Relaxed structures from a DFT study of these cases:
- a layer of atomic N on the stepped Mo(321) surface; 5.4 N atoms/nm²
- subsurface interstitial N under the stepped Mo(321) surface
- inward diffusion of N at the stepped Mo(321) surface
- outward diffusion of N at the stepped Mo(321) surface
- the transition state for diffusion of N into the stepped Mo(321) surface

They can include metastable forms, forms that only their symmetry keeps from distorting, and reference structures, such as a clean host or a free molecule. Many lattices were held, and may come from another functional. Learned potentials proposed many of the starting structures, and made any amorphous part.

A slab (39 Mo and 3 N atoms), relaxed in rev-vdW-DF2 with the first 12 atoms held:
42
Lattice="8.1806 0 0 -3.6358 6.802 0 0 0 23.6" pbc="T T F"
Mo 0.909 1.943 5.5
Mo 3.636 1.943 5.5
Mo 6.363 1.943 5.5
Mo 0 4.373 6.341
Mo 2.727 4.373 6.341
Mo 5.454 4.373 6.341
Mo 0 0 7.183
Mo 2.727 0 7.183
Mo 5.454 0 7.183
Mo -0.909 2.429 8.025
Mo 1.818 2.429 8.025
Mo 4.545 2.429 8.025
Mo -1.85 4.846 8.806
Mo 0.884 4.84 8.812
Mo 3.603 4.844 8.81
Mo 0.882 0.471 9.677
Mo 3.617 0.465 9.68
Mo 6.331 0.473 9.69
Mo -0.02 2.915 10.534
Mo 2.718 2.917 10.525
Mo 5.444 2.909 10.534
Mo -0.887 5.332 11.352
Mo 1.829 5.342 11.388
Mo 4.533 5.338 11.371
Mo 1.798 0.977 12.169
Mo 4.545 0.958 12.244
Mo 7.27 0.967 12.237
Mo 3.636 3.438 13.036
Mo 0.916 3.401 13.067
Mo 6.346 3.355 13.075
Mo -2.632 5.862 13.788
Mo 0.035 5.742 13.894
Mo 2.711 5.862 13.99
Mo 2.649 1.258 14.586
Mo 5.269 1.599 14.678
Mo -0.092 1.357 14.905
N 4.234 6.262 15.416
Mo 1.868 3.471 15.518
Mo -1.098 3.904 15.45
Mo 4.518 4.255 15.584
N 3.719 2.459 15.861
N 0.263 2.854 16.355

A slab (39 Mo and 3 N atoms), relaxed in rev-vdW-DF2 with the first 12 atoms held:
42
Lattice="8.1806 0 0 -3.6358 6.802 0 0 0 23.6" pbc="T T F"
Mo 0.909 1.943 5.5
Mo 3.636 1.943 5.5
Mo 6.363 1.943 5.5
Mo 0 4.373 6.341
Mo 2.727 4.373 6.341
Mo 5.454 4.373 6.341
Mo 0 0 7.183
Mo 2.727 0 7.183
Mo 5.454 0 7.183
Mo -0.909 2.429 8.025
Mo 1.818 2.429 8.025
Mo 4.545 2.429 8.025
Mo -1.849 4.844 8.812
Mo 0.882 4.849 8.809
Mo 3.607 4.845 8.812
Mo 0.886 0.467 9.676
Mo 3.61 0.464 9.684
Mo 6.337 0.473 9.697
Mo -0.014 2.91 10.525
Mo 2.716 2.901 10.517
Mo 5.449 2.921 10.527
Mo -0.905 5.338 11.399
Mo 1.826 5.337 11.367
Mo 4.546 5.344 11.37
Mo 1.814 0.953 12.224
Mo 4.537 0.972 12.234
Mo 7.261 0.958 12.186
Mo 0.929 3.324 13.033
Mo 3.62 3.417 13.01
Mo -1.812 3.406 13.087
Mo 0.112 5.759 13.888
Mo 2.744 5.788 13.944
Mo -2.765 5.893 13.92
Mo 5.426 1.379 14.585
Mo -0.175 1.558 14.731
Mo 2.697 1.326 14.832
Mo 4.398 3.721 15.374
N -1.299 6.269 15.414
Mo 1.504 3.679 15.518
Mo -1.275 4.273 15.652
N -0.124 2.831 16.266
N 3.016 2.769 16.314

A slab (39 Mo and 3 N atoms), relaxed in rev-vdW-DF2 with the first 12 atoms held:
42
Lattice="8.1806 0 0 -3.6358 6.802 0 0 0 23.6" pbc="T T F"
Mo 0.909 1.943 5.5
Mo 3.636 1.943 5.5
Mo 6.363 1.943 5.5
Mo 0 4.373 6.341
Mo 2.727 4.373 6.341
Mo 5.454 4.373 6.341
Mo 0 0 7.183
Mo 2.727 0 7.183
Mo 5.454 0 7.183
Mo -0.909 2.429 8.025
Mo 1.818 2.429 8.025
Mo 4.545 2.429 8.025
Mo 0.881 4.845 8.809
Mo 3.6 4.842 8.813
Mo -1.846 4.851 8.81
Mo 0.886 0.463 9.685
Mo 3.612 0.473 9.697
Mo 6.338 0.467 9.676
Mo -0.011 2.91 10.52
Mo 2.717 2.914 10.524
Mo 5.441 2.906 10.526
Mo -0.893 5.341 11.36
Mo 1.807 5.343 11.381
Mo 4.543 5.33 11.387
Mo 1.828 0.966 12.232
Mo 4.549 0.97 12.194
Mo 7.276 0.965 12.228
Mo 0.896 3.404 13.018
Mo 6.37 3.352 13.048
Mo 3.625 3.375 13.08
Mo -2.653 5.757 13.813
Mo 2.699 5.874 13.904
Mo 0.01 5.807 14.052
Mo 2.666 1.433 14.632
Mo -0.009 1.297 14.735
Mo 5.299 1.519 14.73
Mo 1.702 3.81 15.392
N 4.18 6.225 15.409
Mo -1.128 3.608 15.515
Mo 4.279 4.196 15.572
N 0.219 4.958 15.927
N 5.441 2.779 16.291

A slab (39 Mo and 3 N atoms), relaxed in rev-vdW-DF2 with the first 12 atoms held:
42
Lattice="8.1806 0 0 -3.6358 6.802 0 0 0 23.6" pbc="T T F"
Mo 0.909 1.943 5.5
Mo 3.636 1.943 5.5
Mo 6.363 1.943 5.5
Mo 0 4.373 6.341
Mo 2.727 4.373 6.341
Mo 5.454 4.373 6.341
Mo 0 0 7.183
Mo 2.727 0 7.183
Mo 5.454 0 7.183
Mo -0.909 2.429 8.025
Mo 1.818 2.429 8.025
Mo 4.545 2.429 8.025
Mo -1.851 4.847 8.81
Mo 0.88 4.847 8.81
Mo 3.608 4.841 8.804
Mo 0.88 0.468 9.682
Mo 3.61 0.476 9.694
Mo 6.336 0.466 9.682
Mo -0.015 2.909 10.521
Mo 2.708 2.916 10.535
Mo 5.436 2.912 10.522
Mo 1.835 5.335 11.339
Mo -0.906 5.349 11.359
Mo 4.534 5.326 11.379
Mo 1.818 0.974 12.241
Mo 4.533 0.987 12.213
Mo 7.268 0.965 12.23
Mo -1.799 3.367 13.035
Mo 0.908 3.374 13.066
Mo 3.617 3.421 13.136
Mo 0.123 5.822 13.8
Mo -2.705 5.789 13.872
Mo 2.684 5.859 13.904
Mo -0.128 1.298 14.749
Mo 5.333 1.664 14.744
Mo 2.582 1.27 14.756
Mo 1.612 3.595 15.438
N -1.177 6.068 15.371
Mo -1.153 4.037 15.465
N 4.069 6.249 15.453
Mo 4.115 4.245 15.66
N 5.54 2.961 16.211

A slab (39 Mo and 3 N atoms), relaxed in rev-vdW-DF2 with the first 12 atoms held:
42
Lattice="8.1806 0 0 -3.6358 6.802 0 0 0 23.6" pbc="T T F"
Mo 0.909 1.943 5.5
Mo 3.636 1.943 5.5
Mo 6.363 1.943 5.5
Mo 0 4.373 6.341
Mo 2.727 4.373 6.341
Mo 5.454 4.373 6.341
Mo 0 0 7.183
Mo 2.727 0 7.183
Mo 5.454 0 7.183
Mo -0.909 2.429 8.025
Mo 1.818 2.429 8.025
Mo 4.545 2.429 8.025
Mo -1.851 4.844 8.805
Mo 0.885 4.842 8.806
Mo 3.602 4.843 8.811
Mo 0.88 0.471 9.685
Mo 3.616 0.476 9.685
Mo 6.343 0.462 9.679
Mo -0.008 2.916 10.534
Mo 2.719 2.926 10.544
Mo 5.445 2.908 10.527
Mo -0.894 5.331 11.332
Mo 1.832 5.339 11.392
Mo 4.531 5.323 11.394
Mo 1.785 0.989 12.172
Mo 4.569 0.964 12.183
Mo 7.275 0.952 12.258
Mo 6.39 3.336 13.047
Mo 0.934 3.421 13.101
Mo 3.65 3.377 13.108
Mo -2.685 5.766 13.814
Mo -0.085 5.894 13.769
Mo 2.637 5.789 14.079
Mo 2.659 1.374 14.562
Mo -0.045 1.234 14.76
Mo 5.353 1.57 14.756
N 0.97 4.769 15.012
Mo -0.88 3.701 15.406
N 4.203 6.178 15.478
Mo 4.425 4.174 15.642
Mo 2.014 3.37 15.795
N 5.724 2.848 16.259

A slab (39 Mo and 3 N atoms), relaxed in rev-vdW-DF2 with the first 12 atoms held:
42
Lattice="8.1806 0 0 -3.6358 6.802 0 0 0 23.6" pbc="T T F"
Mo 0.909 1.943 5.5
Mo 3.636 1.943 5.5
Mo 6.363 1.943 5.5
Mo 0 4.373 6.341
Mo 2.727 4.373 6.341
Mo 5.454 4.373 6.341
Mo 0 0 7.183
Mo 2.727 0 7.183
Mo 5.454 0 7.183
Mo -0.909 2.429 8.025
Mo 1.818 2.429 8.025
Mo 4.545 2.429 8.025
Mo -1.843 4.85 8.815
Mo 0.878 4.846 8.815
Mo 3.604 4.846 8.804
Mo 0.888 0.474 9.685
Mo 3.612 0.473 9.696
Mo 6.342 0.474 9.676
Mo -0.007 2.92 10.54
Mo 2.713 2.923 10.527
Mo 5.448 2.91 10.502
Mo -0.895 5.343 11.377
Mo 1.816 5.337 11.38
Mo 4.535 5.343 11.388
Mo 4.54 0.95 12.195
Mo 1.794 0.986 12.232
Mo 7.259 0.968 12.229
Mo -1.784 3.347 13.01
Mo 3.709 3.356 12.985
Mo 0.92 3.464 13.146
Mo -2.681 5.759 13.874
Mo -0.068 5.873 13.944
Mo 2.605 5.871 13.95
Mo 2.595 1.426 14.621
N 2.402 3.87 14.582
Mo 5.28 1.579 14.735
Mo -0.1 1.237 14.783
Mo -1.112 3.74 15.41
N 4.106 6.184 15.465
Mo 4.127 4.189 15.598
Mo 1.232 3.173 16.021
N 5.454 2.926 16.24

A slab (39 Mo and 3 N atoms), relaxed in rev-vdW-DF2 with the first 12 atoms held:
42
Lattice="8.1806 0 0 -3.6358 6.802 0 0 0 23.6" pbc="T T F"
Mo 0.909 1.943 5.5
Mo 3.636 1.943 5.5
Mo 6.363 1.943 5.5
Mo 0 4.373 6.341
Mo 2.727 4.373 6.341
Mo 5.454 4.373 6.341
Mo 0 0 7.183
Mo 2.727 0 7.183
Mo 5.454 0 7.183
Mo -0.909 2.429 8.025
Mo 1.818 2.429 8.025
Mo 4.545 2.429 8.025
Mo 0.88 4.841 8.816
Mo 3.604 4.848 8.813
Mo -1.849 4.853 8.815
Mo 6.361 0.456 9.644
Mo 0.889 0.476 9.713
Mo 3.602 0.474 9.675
Mo -0.004 2.905 10.53
Mo 2.714 2.916 10.544
Mo 5.439 2.933 10.512
Mo 1.817 5.308 11.378
Mo 4.529 5.342 11.425
Mo -0.907 5.357 11.374
Mo 4.643 0.951 12.039
Mo 7.274 0.956 12.223
Mo 1.825 0.997 12.327
Mo 6.358 3.359 13.015
Mo 0.844 3.443 13.081
Mo 3.586 3.384 13.245
N 3.482 1.224 13.687
Mo -2.725 5.751 13.907
Mo -0.076 5.905 13.905
Mo 2.597 5.891 13.928
Mo -0.163 1.312 14.756
Mo 5.183 1.654 14.784
Mo 2.251 1.622 15.188
Mo -1.149 3.772 15.386
N 4.027 6.24 15.414
Mo 1.499 3.935 15.51
Mo 4.093 4.256 15.712
N 5.414 2.907 16.257

A slab (39 Mo and 3 N atoms), relaxed in rev-vdW-DF2 with the first 12 atoms held:
42
Lattice="8.1806 0 0 -3.6358 6.802 0 0 0 23.6" pbc="T T F"
Mo 0.909 1.943 5.5
Mo 3.636 1.943 5.5
Mo 6.363 1.943 5.5
Mo 0 4.373 6.341
Mo 2.727 4.373 6.341
Mo 5.454 4.373 6.341
Mo 0 0 7.183
Mo 2.727 0 7.183
Mo 5.454 0 7.183
Mo -0.909 2.429 8.025
Mo 1.818 2.429 8.025
Mo 4.545 2.429 8.025
Mo 0.881 4.847 8.803
Mo 3.612 4.848 8.81
Mo -1.85 4.851 8.812
Mo 0.894 0.468 9.696
Mo 3.611 0.475 9.698
Mo 6.343 0.466 9.674
Mo -0.01 2.904 10.491
Mo 2.725 2.916 10.533
Mo 5.431 2.903 10.526
Mo -0.912 5.36 11.334
Mo 1.848 5.339 11.356
Mo 4.55 5.322 11.408
Mo 4.567 0.936 12.201
Mo 7.281 0.947 12.214
Mo 1.847 0.99 12.303
Mo 0.846 3.494 12.905
Mo 6.388 3.33 13.016
Mo 3.656 3.327 13.21
Mo -2.637 5.69 13.863
Mo 0.043 5.813 13.903
Mo 2.702 5.855 13.96
N 1.884 2.151 14.102
Mo 0.019 1.274 14.673
Mo 5.335 1.604 14.815
Mo 2.967 0.948 15.185
Mo 1.701 3.734 15.36
Mo -0.971 3.769 15.383
N 4.202 6.271 15.426
Mo 4.284 4.271 15.686
N 5.61 2.93 16.252

A slab (39 Mo and 3 N atoms), relaxed in rev-vdW-DF2 with the first 12 atoms held:
42
Lattice="8.1806 0 0 -3.6358 6.802 0 0 0 23.6" pbc="T T F"
Mo 0.909 1.943 5.5
Mo 3.636 1.943 5.5
Mo 6.363 1.943 5.5
Mo 0 4.373 6.341
Mo 2.727 4.373 6.341
Mo 5.454 4.373 6.341
Mo 0 0 7.183
Mo 2.727 0 7.183
Mo 5.454 0 7.183
Mo -0.909 2.429 8.025
Mo 1.818 2.429 8.025
Mo 4.545 2.429 8.025
Mo 0.871 4.844 8.836
Mo 3.591 4.842 8.817
Mo -1.848 4.876 8.807
Mo 6.324 0.431 9.7
Mo 0.856 0.482 9.714
Mo 3.585 0.481 9.708
Mo 5.567 2.886 10.341
Mo -0.003 2.921 10.548
Mo 2.702 2.938 10.608
Mo -0.966 5.383 11.397
Mo 4.472 5.303 11.463
Mo 1.729 5.367 11.455
N 4.378 3.157 11.895
Mo 1.694 0.993 12.317
Mo 4.425 1.045 12.267
Mo 7.189 0.952 12.258
Mo 6.252 3.339 13.046
Mo 0.764 3.457 13.112
Mo 3.418 3.48 13.594
Mo -2.821 5.796 13.971
Mo -0.157 5.861 13.967
Mo 2.471 5.968 14.044
Mo -0.241 1.365 14.76
Mo 2.423 1.385 14.766
Mo 5.065 1.655 14.925
Mo -1.23 3.778 15.423
Mo 1.349 3.785 15.542
N 3.979 6.343 15.521
Mo 4.032 4.374 15.869
N 5.339 2.999 16.349

A slab (39 Mo and 3 N atoms), relaxed in rev-vdW-DF2 with the first 12 atoms held:
42
Lattice="8.1806 0 0 -3.6358 6.802 0 0 0 23.6" pbc="T T F"
Mo 0.909 1.943 5.5
Mo 3.636 1.943 5.5
Mo 6.363 1.943 5.5
Mo 0 4.373 6.341
Mo 2.727 4.373 6.341
Mo 5.454 4.373 6.341
Mo 0 0 7.183
Mo 2.727 0 7.183
Mo 5.454 0 7.183
Mo -0.909 2.429 8.025
Mo 1.818 2.429 8.025
Mo 4.545 2.429 8.025
Mo 0.866 4.848 8.766
Mo 3.606 4.84 8.803
Mo -1.857 4.864 8.814
Mo 0.901 0.496 9.693
Mo 3.619 0.48 9.695
Mo 6.34 0.472 9.704
Mo -0.02 2.918 10.487
Mo 2.774 2.899 10.53
Mo 5.469 2.976 10.553
Mo 1.678 5.117 11.257
Mo -0.908 5.401 11.393
Mo 4.535 5.41 11.424
N 2.737 6.605 11.877
Mo 4.642 0.998 12.239
Mo 1.918 1.051 12.275
Mo -0.668 1.286 12.363
Mo -1.771 3.481 13.117
Mo 0.973 3.542 13.144
Mo 3.678 3.455 13.133
Mo -2.597 5.901 13.911
Mo 2.729 5.99 13.905
Mo 0.05 5.921 14
Mo 2.744 1.527 14.675
Mo 0.034 1.427 14.839
Mo 5.371 1.678 14.851
Mo 1.716 3.83 15.495
Mo -0.962 3.865 15.484
N 4.139 6.352 15.45
Mo 4.322 4.338 15.591
N 5.59 2.994 16.298

A slab (39 Mo and 3 N atoms), relaxed in rev-vdW-DF2 with the first 12 atoms held:
42
Lattice="8.1806 0 0 -3.6358 6.802 0 0 0 23.6" pbc="T T F"
Mo 0.909 1.943 5.5
Mo 3.636 1.943 5.5
Mo 6.363 1.943 5.5
Mo 0 4.373 6.341
Mo 2.727 4.373 6.341
Mo 5.454 4.373 6.341
Mo 0 0 7.183
Mo 2.727 0 7.183
Mo 5.454 0 7.183
Mo -0.909 2.429 8.025
Mo 1.818 2.429 8.025
Mo 4.545 2.429 8.025
Mo -1.83 4.838 8.827
Mo 0.848 4.879 8.775
Mo 3.626 4.864 8.796
Mo 6.378 0.431 9.694
Mo 0.906 0.452 9.693
Mo 3.648 0.462 9.755
Mo 2.584 3.088 10.386
Mo -0.016 2.877 10.546
Mo 5.436 2.848 10.579
N 3.716 1.876 11.407
Mo -0.844 5.263 11.408
Mo 1.879 5.29 11.424
Mo 4.614 5.302 11.416
Mo 1.943 0.936 12.269
Mo 7.402 0.887 12.284
Mo 4.808 0.685 12.498
Mo -1.706 3.238 13.14
Mo 0.987 3.338 13.097
Mo 3.727 3.279 13.139
Mo -2.533 5.688 13.872
Mo 0.095 5.687 14.054
Mo 2.812 5.688 14.058
Mo 2.751 1.338 14.706
Mo 0.076 1.171 14.788
Mo 5.417 1.455 14.929
Mo -0.878 3.613 15.476
Mo 1.764 3.61 15.48
N 4.32 6.112 15.482
Mo 4.409 4.085 15.631
N 5.701 2.807 16.367

A slab (39 Mo and 3 N atoms), relaxed in rev-vdW-DF2 with the first 12 atoms held:
42
Lattice="8.1806 0 0 -3.6358 6.802 0 0 0 23.6" pbc="T T F"
Mo 0.909 1.943 5.5
Mo 3.636 1.943 5.5
Mo 6.363 1.943 5.5
Mo 0 4.373 6.341
Mo 2.727 4.373 6.341
Mo 5.454 4.373 6.341
Mo 0 0 7.183
Mo 2.727 0 7.183
Mo 5.454 0 7.183
Mo -0.909 2.429 8.025
Mo 1.818 2.429 8.025
Mo 4.545 2.429 8.025
Mo 0.877 4.845 8.814
Mo 3.603 4.837 8.809
Mo -1.851 4.851 8.813
Mo 0.909 0.457 9.652
Mo 3.606 0.477 9.704
Mo 6.324 0.461 9.666
Mo -0.009 2.934 10.51
Mo 5.43 2.908 10.529
Mo 2.719 2.91 10.554
Mo 1.815 5.337 11.384
Mo 4.539 5.308 11.4
Mo -0.909 5.35 11.398
Mo 7.374 0.942 12.039
Mo 1.817 0.994 12.239
Mo 4.529 0.957 12.275
Mo 6.321 3.3 13.106
Mo 0.87 3.446 13.059
Mo 3.571 3.43 13.214
N 6.116 1.188 13.622
Mo -2.729 5.806 13.857
Mo -0.117 5.815 14.015
Mo 2.574 5.933 13.962
Mo -0.184 1.366 14.697
Mo 2.542 1.443 14.682
Mo 5.017 1.753 15.165
N 4.111 6.35 15.45
Mo -1.122 3.784 15.463
Mo 1.539 3.753 15.453
Mo 4.106 4.397 15.694
N 5.4 3.133 16.466

A slab (39 Mo and 3 N atoms), relaxed in rev-vdW-DF2 with the first 12 atoms held:
42
Lattice="8.1806 0 0 -3.6358 6.802 0 0 0 23.6" pbc="T T F"
Mo 0.909 1.943 5.5
Mo 3.636 1.943 5.5
Mo 6.363 1.943 5.5
Mo 0 4.373 6.341
Mo 2.727 4.373 6.341
Mo 5.454 4.373 6.341
Mo 0 0 7.183
Mo 2.727 0 7.183
Mo 5.454 0 7.183
Mo -0.909 2.429 8.025
Mo 1.818 2.429 8.025
Mo 4.545 2.429 8.025
Mo 0.888 4.842 8.807
Mo 3.606 4.842 8.809
Mo -1.85 4.851 8.802
Mo 0.882 0.47 9.671
Mo 3.62 0.479 9.69
Mo 6.332 0.47 9.692
Mo -0.005 2.909 10.506
Mo 2.738 2.911 10.534
Mo 5.437 2.912 10.533
Mo -0.906 5.348 11.323
Mo 1.828 5.331 11.373
Mo 4.531 5.341 11.396
Mo 1.823 0.982 12.213
Mo 7.287 0.975 12.205
Mo 4.568 0.968 12.278
Mo 6.373 3.337 13.015
Mo 0.946 3.395 13.013
Mo 3.664 3.446 13.154
Mo -0.133 5.598 13.822
Mo -2.719 5.844 13.838
Mo 2.608 5.978 13.983
N 4.533 0.311 14.517
Mo 2.66 1.422 14.595
Mo -0.052 1.409 14.711
Mo 5.444 1.947 14.971
Mo 1.716 3.699 15.421
N 4.115 6.394 15.428
Mo -0.887 3.831 15.501
Mo 4.236 4.435 15.678
N 5.566 3.233 16.424

A slab (39 Mo and 3 N atoms), relaxed in rev-vdW-DF2 with the first 12 atoms held:
42
Lattice="8.1806 0 0 -3.6358 6.802 0 0 0 23.6" pbc="T T F"
Mo 0.909 1.943 5.5
Mo 3.636 1.943 5.5
Mo 6.363 1.943 5.5
Mo 0 4.373 6.341
Mo 2.727 4.373 6.341
Mo 5.454 4.373 6.341
Mo 0 0 7.183
Mo 2.727 0 7.183
Mo 5.454 0 7.183
Mo -0.909 2.429 8.025
Mo 1.818 2.429 8.025
Mo 4.545 2.429 8.025
Mo -1.842 4.847 8.804
Mo 0.878 4.846 8.816
Mo 3.605 4.846 8.807
Mo 0.909 0.465 9.67
Mo 3.621 0.483 9.7
Mo 6.332 0.481 9.673
Mo -0.01 2.929 10.52
Mo 2.723 2.899 10.549
Mo 5.444 2.915 10.519
Mo 1.803 5.327 11.329
Mo 4.533 5.331 11.322
Mo -0.887 5.367 11.416
Mo 7.318 0.952 12.139
Mo 1.844 0.984 12.217
Mo 4.588 1.002 12.361
Mo -1.817 3.413 13
Mo 0.882 3.356 13.073
Mo 3.656 3.365 13.105
Mo 2.608 5.719 13.748
Mo -2.767 5.856 13.819
Mo -0.098 5.848 14.035
N 5.16 0.453 14.491
Mo 7.171 1.258 14.73
Mo 1.863 1.39 14.883
Mo 4.436 2.11 15.207
Mo -1.164 3.782 15.369
Mo 1.772 3.84 15.376
N 0.421 0.155 15.642
Mo 4.274 5.062 15.888
N 5.247 3.516 16.37

A slab (39 Mo and 3 N atoms), relaxed in rev-vdW-DF2 with the first 12 atoms held:
42
Lattice="8.1806 0 0 -3.6358 6.802 0 0 0 23.6" pbc="T T F"
Mo 0.909 1.943 5.5
Mo 3.636 1.943 5.5
Mo 6.363 1.943 5.5
Mo 0 4.373 6.341
Mo 2.727 4.373 6.341
Mo 5.454 4.373 6.341
Mo 0 0 7.183
Mo 2.727 0 7.183
Mo 5.454 0 7.183
Mo -0.909 2.429 8.025
Mo 1.818 2.429 8.025
Mo 4.545 2.429 8.025
Mo -1.847 4.844 8.807
Mo 0.886 4.845 8.808
Mo 3.607 4.847 8.807
Mo 0.89 0.476 9.679
Mo 3.617 0.474 9.696
Mo 6.328 0.471 9.678
Mo -0.01 2.911 10.519
Mo 2.725 2.922 10.546
Mo 5.444 2.898 10.519
Mo -0.886 5.33 11.337
Mo 4.53 5.332 11.341
Mo 1.825 5.345 11.36
Mo 7.296 0.939 12.235
Mo 1.843 0.987 12.21
Mo 4.552 0.99 12.276
Mo 6.375 3.347 13.032
Mo 0.95 3.368 13.054
Mo 3.683 3.409 13.081
Mo -2.657 5.768 13.786
Mo 0.036 5.795 13.829
Mo 2.633 5.863 13.998
Mo 2.52 1.265 14.741
Mo -0.215 1.422 14.767
Mo 5.201 1.885 15.092
Mo 1.797 3.749 15.312
Mo -1.02 3.903 15.364
N 6.441 0.377 15.537
N 1.109 0.051 15.634
Mo 4.54 5.154 15.923
N 5.37 3.469 16.281

A slab (39 Mo and 3 N atoms), relaxed in rev-vdW-DF2 with the first 12 atoms held:
42
Lattice="8.1806 0 0 -3.6358 6.802 0 0 0 23.6" pbc="T T F"
Mo 0.909 1.943 5.5
Mo 3.636 1.943 5.5
Mo 6.363 1.943 5.5
Mo 0 4.373 6.341
Mo 2.727 4.373 6.341
Mo 5.454 4.373 6.341
Mo 0 0 7.183
Mo 2.727 0 7.183
Mo 5.454 0 7.183
Mo -0.909 2.429 8.025
Mo 1.818 2.429 8.025
Mo 4.545 2.429 8.025
Mo 0.892 4.847 8.809
Mo 3.613 4.845 8.843
Mo -1.818 4.875 8.813
Mo 0.883 0.465 9.655
Mo 3.671 0.461 9.706
Mo 6.366 0.533 9.697
Mo 2.57 2.697 10.468
Mo -0.016 2.959 10.546
Mo 5.428 2.99 10.562
N 3.682 4.182 11.002
Mo -0.786 5.401 11.399
Mo 1.945 5.382 11.418
Mo 4.797 5.667 11.542
Mo 4.607 1.015 12.243
Mo 1.916 1.087 12.334
Mo 7.307 1.089 12.285
Mo -1.716 3.467 13.105
Mo 0.965 3.496 13.1
Mo 3.72 3.504 13.112
Mo -2.49 5.902 13.969
Mo 0.133 5.932 13.985
Mo 2.755 5.971 14.016
Mo 2.752 1.569 14.703
Mo 0.026 1.409 14.802
Mo 5.378 1.675 14.793
Mo -0.919 3.823 15.462
Mo 1.744 3.85 15.451
N 4.263 6.34 15.476
Mo 4.366 4.305 15.617
N 5.637 2.963 16.288

A slab (39 Mo and 3 N atoms), relaxed in rev-vdW-DF2 with the first 12 atoms held:
42
Lattice="8.1806 0 0 -3.6358 6.802 0 0 0 23.6" pbc="T T F"
Mo 0.909 1.943 5.5
Mo 3.636 1.943 5.5
Mo 6.363 1.943 5.5
Mo 0 4.373 6.341
Mo 2.727 4.373 6.341
Mo 5.454 4.373 6.341
Mo 0 0 7.183
Mo 2.727 0 7.183
Mo 5.454 0 7.183
Mo -0.909 2.429 8.025
Mo 1.818 2.429 8.025
Mo 4.545 2.429 8.025
Mo -1.855 4.844 8.82
Mo 0.873 4.836 8.781
Mo 3.602 4.838 8.803
Mo 0.9 0.445 9.703
Mo 3.58 0.506 9.675
Mo 6.358 0.479 9.656
Mo 0.015 2.886 10.509
Mo 5.476 2.863 10.538
Mo 2.745 2.906 10.581
Mo 1.693 5.484 11.208
Mo -0.91 5.295 11.382
Mo 4.545 5.261 11.443
Mo 4.58 0.907 12.238
Mo 7.333 0.906 12.245
Mo 1.867 0.897 12.296
N 2.813 4.287 12.292
Mo -1.667 3.26 13.034
Mo 1.04 3.359 13.097
Mo 3.859 3.149 13.531
Mo -2.598 5.638 13.94
Mo 2.735 5.718 13.931
Mo 0.05 5.748 13.981
Mo -0.033 1.172 14.738
Mo 2.655 1.214 14.765
Mo 5.394 1.444 14.886
Mo -0.931 3.624 15.406
Mo 1.656 3.616 15.494
N 4.153 6.138 15.484
Mo 4.317 4.159 15.805
N 5.652 2.809 16.305
